Fe2Ni7 (P-62m) / PET-OMat-S (machine-learned potential) / cell volume per atom 11.1 Å³ per atom
AlHgZr2 (I4/mmm) / RPA@r2SCAN / energy difference ΔE with respect to the P4/mmm phase 33.48 meV per atom
F6In2Zr (P-31m), pressure: 3 GPa / r2SCAN+rVV10 / calculated minimum direct band gap 1.956 eV
As2GaIn (P3m1) / r²SCAN / heat of formation -0.38 eV/atom
CuLaOP (R-3m) / MACE-MPA-0 (machine-learned potential) / frequency of the lowest Γ-point optical mode (negative values denote imaginary frequencies) 75.05 cm⁻¹
AsP3Rh4Ti4 (P-43m) / GGA-PBEsol / median photon energy hν for optical transitions 3.253 eV
Sr2BiTaO6 (Amm2) / rSCAN (remark: doubtful) / harmonic average of the effective mass of holes over crystal directions 1.737 m₀
Mg2HgCdSe4 (P3m1) / GGA-PBEsol / K0 49 GPa